[r²SCAN+rVV10] CsBeScSe3 [Cmcm]: heat of formation = -1.59 eV per atom
[r²SCAN] NbNiCuZn [P4mm]: heat of formation = -0.12 eV per atom
[r²SCAN] PtCu2 [I4_1/amd]: heat of formation = -0.16 eV per atom
[r²SCAN] Cs4SrHg3F12 [Im-3m]: heat of formation = -2.57 eV per atom
[r²SCAN] La12Fe5C15 [P-62m]: heat of formation = -0.26 eV per atom
[r²SCAN] NiIr4In5 [P4/mmm]: heat of formation = -0.14 eV per atom
[r²SCAN] YbFe2Al10 [Cmcm]: heat of formation = -0.28 eV per atom
[r²SCAN+U] Na2CoAuO4 [Amm2]: heat of formation = -1.17 eV per atom
[r²SCAN] LaAu3 [P6_3/mmc]: heat of formation = -0.74 eV per atom
[r²SCAN+U] K2NpF6 [Immm]: heat of formation = -3.64 eV per atom
[r²SCAN] BaCaPt [P4/nmm]: heat of formation = -0.72 eV per atom
[r²SCAN] Ga2CrPuO8 [Cmmm]: heat of formation = -2.21 eV per atom
[r²SCAN+rVV10] C10H9NO6 [P-1]: heat of formation = -0.35 eV per atom
[r²SCAN+rVV10] Li2HgBr4 [I-4]: heat of formation = -1.19 eV per atom
[r²SCAN+rVV10] C2H2N4O3 [P2_1/c]: heat of formation = -0.27 eV per atom
[r²SCAN+U+rVV10] RbCaCrCl6 [P-31c]: heat of formation = -2.04 eV per atom
[r²SCAN+rVV10] Na3Pm2AcSe6 [C2/m]: heat of formation = -1.97 eV per atom
[r²SCAN] Ca2ScPt7As3 [I-4m2]: heat of formation = -1.00 eV per atom
[r²SCAN+U] Tm2CuB4O10 [P2_1/c]: heat of formation = -2.97 eV per atom
[r²SCAN] Rb2B4O5(OH)4·H2O [P-1]: heat of formation = -1.96 eV per atom
[r²SCAN] LiCe3SiS7 [P63]: heat of formation = -1.96 eV per atom
[r²SCAN] CeRuH4 [Cmcm]: heat of formation = -0.51 eV per atom
[r²SCAN] A15 V3Ir: heat of formation = -0.56 eV per atom
[r²SCAN] La3PO3 [C2/m]: heat of formation = -3.10 eV per atom
[r²SCAN] Zr3TcZn2 [P4/mmm]: heat of formation = -0.40 eV per atom
[r²SCAN+rVV10] monoclinic K2TeCl6: heat of formation = -1.52 eV per atom
[r²SCAN] LaIr2GeP [P4/nmm]: heat of formation = -0.98 eV per atom
[r²SCAN] SrIr2CuGa4 [R-3m]: heat of formation = -0.43 eV per atom
[r²SCAN] K2Sc(CO3)(PO4) [P2_1/m]: heat of formation = -2.54 eV per atom
[r²SCAN] Ti3Ta3Si4 [Amm2]: heat of formation = -0.77 eV per atom
[r²SCAN] Ac2MnNpO8 [P-1]: heat of formation = -2.97 eV per atom
[r²SCAN] Na2PtH2 [I4/mmm]: heat of formation = -0.38 eV per atom